Computed values

1. YNbSn (space group No. 129), neutral native Y interstitial, 24-site supercell, all Δμ = 0 relative to the elemental phases: PBEsol formation enthalpy 3.3 eV
2. BaLa3Ag4 (space group No. 123), neutral La-on-Ba antisite, 32-site supercell, all Δμ = 0 relative to the elemental phases: BEEF-vdW (remark: doubtful: it includes the strain energy of another functional's geometry) formation enthalpy -0.3 eV
3. rock-salt HfC (space group Fm-3m), neutral Hf vacancy, 54-atom cell, C-rich: SevenNet-0 (machine-learned potential) (remark: doubtful: the cell's symmetry or starting geometry may have kept it from a lower structure) formation enthalpy 5.4 eV
4. TaNbNi (space group Fmmm), neutral Ta vacancy, 36-atom cell, from the pure elements: PBEsol formation enthalpy 3.4 eV
5. Mg3In (space group No. 194), neutral Mg-on-In antisite, 24-atom cell, In-rich growth conditions: HSE06 (remark: doubtful: it includes the strain energy of another functional's geometry) formation enthalpy 0.6 eV
6. Ti3W5 (space group No. 12), neutral W monovacancy (next to 2 Ti and 12 W), 24-atom cell, Ti-rich growth conditions: HSE06 (remark: doubtful: it includes the strain energy of another functional's geometry) formation enthalpy 4.9 eV
7. La2PdSb2 (space group No. 186), neutral La monovacancy (site 1 of 2), 40-site supercell, all Δμ = 0 relative to the elemental phases: PBEsol formation enthalpy 4.7 eV
8. Sr2InSn (space group Fm-3m), neutral In-on-Sn antisite, 32-atom cell, from the pure elements: PET-OMat-S (machine-learned potential) formation enthalpy 0.3 eV
9. Pd4Cu5 (space group Immm), neutral Pd vacancy, 27-atom cell, Cu-rich: r2SCAN formation enthalpy 1.2 eV
10. MgScRh4 (space group No. 216), neutral Mg monovacancy, 24-site supercell, all Δμ = 0 relative to the elemental phases: PBEsol formation enthalpy 3.1 eV
11. SrPt2Zn4 (space group P42/mnm), neutral Pt vacancy, 28-atom cell, from the pure elements: r²SCAN+SOC (remark: doubtful: it includes the strain energy of another functional's geometry) formation enthalpy 1.9 eV
12. Sc6GeSe2S3 (space group No. 12), neutral Se monovacancy, 36-site supercell, all Δμ = 0 relative to the elemental phases: r²SCAN+SOC (remark: doubtful: it includes the strain energy of another functional's geometry) formation enthalpy 4.0 eV
13. B6P2AsSb3 (space group No. 156), neutral B monovacancy (next to 3 As and 1 Sb), 48-site supercell, all Δμ = 0 relative to the elemental phases: optB86b-vdW (remark: doubtful: it includes the strain energy of another functional's geometry) formation enthalpy 1.3 eV
14. RbAg3CdC6N6 (space group No. 149), neutral Li interstitial, 34-site supercell, all Δμ = 0 relative to the elemental phases: HSE06 (remark: doubtful: it includes the strain energy of another functional's geometry) formation enthalpy 0.1 eV
15. Mg2Cd3Zn3O8 (space group No. 6), neutral native Mg interstitial, 32-site supercell, all Δμ = 0 relative to the elemental phases: r2SCAN formation enthalpy -0.3 eV
16. Hf3Rh2NiInAl2 (space group No. 8), neutral Hf monovacancy (site 2 of 2), 27-site supercell, all Δμ = 0 relative to the elemental phases: PET-OMat-S (machine-learned potential) formation enthalpy 2.8 eV
17. Sc4Cu2GaAl (space group R-3m), neutral Sc vacancy (14-fold site), 32-atom cell, from the pure elements: PET-OMat-S (machine-learned potential) formation enthalpy 2.0 eV
18. HfPdSi (space group No. 157), neutral Pd-on-Si antisite (next to 3 Hf and 6 Pd), 27-site supercell, all Δμ = 0 relative to the elemental phases: PBEsol formation enthalpy 1.1 eV
19. Sr4Bi2O (space group P21/m), neutral Sr vacancy (site 3 of 3), 28-atom cell, from the pure elements: HSE06 formation enthalpy 3.1 eV
20. MnRh4NiGa2 (space group P4/mmm), neutral Ni vacancy, 32-atom cell, from the pure elements: PET-OMat-S (machine-learned potential) formation enthalpy 0.7 eV
21. Pb7Se6Te (space group R-3m), neutral Pb vacancy (site 1 of 4), 42-atom cell, from the pure elements: PBEsol formation enthalpy 2.1 eV
22. Ru5Rh (space group C2/m), neutral Rh vacancy, 36-atom cell, Rh-rich: PBEsol formation enthalpy 2.7 eV
23. Ga5Al3Se4S4 (space group No. 156), neutral Al-on-Ga antisite (site 2 of 5), 48-site supercell, all Δμ = 0 relative to the elemental phases: HSE06+D3(BJ) (remark: doubtful: it includes the strain energy of another functional's geometry) formation enthalpy -0.3 eV
24. Zr3S4Se2 (space group No. 164), neutral S monovacancy (site 1 of 2), 36-site supercell, all Δμ = 0 relative to the elemental phases: r2SCAN (remark: doubtful: it includes the strain energy of another functional's geometry) formation enthalpy 4.0 eV
25. Ca2Ag5Zn5 (space group No. 47), neutral Ca-on-Ag antisite (next to 5 Ag, 3 Ca and 4 Zn), 24-site supercell, all Δμ = 0 relative to the elemental phases: r²SCAN+rVV10 formation enthalpy 0.9 eV
26. Ag2In2SO3 (space group No. 6), neutral Ag monovacancy (next to 1 O and 1 S), 32-site supercell, all Δμ = 0 relative to the elemental phases: HSE06 (remark: doubtful: it includes the strain energy of another functional's geometry) formation enthalpy 0.5 eV
27. YNiGe (space group No. 62), neutral B interstitial, 24-site supercell, all Δμ = 0 relative to the elemental phases: PET-OMat-S (machine-learned potential) formation enthalpy 1.1 eV
28. Ba3NbTi2O9 (space group No. 164), neutral Ba monovacancy (site 2 of 2), 30-site supercell, all Δμ = 0 relative to the elemental phases: MACE-MPA-0 (machine-learned potential) formation enthalpy 4.0 eV
29. Nb6C3N (space group R3), neutral Nb vacancy (site 1 of 2), 40-atom cell, from the pure elements: HSE06 (remark: doubtful: it includes the strain energy of another functional's geometry) formation enthalpy 4.8 eV
30. Hf6VC7 (space group No. 12), neutral Hf monovacancy (site 3 of 3), 42-site supercell, all Δμ = 0 relative to the elemental phases: vdW-DF3-opt2 (remark: doubtful: it includes the strain energy of another functional's geometry) formation enthalpy 8.4 eV
31. Ni6ZnGa8 (space group No. 148), neutral native Ga interstitial, 30-site supercell, all Δμ = 0 relative to the elemental phases: r²SCAN+rVV10 formation enthalpy 0.6 eV
32. Cd6S2SeTe3 (space group No. 156), neutral Te-on-S antisite (site 2 of 2), 36-site supercell, all Δμ = 0 relative to the elemental phases: r²SCAN+D3(BJ) formation enthalpy 0.5 eV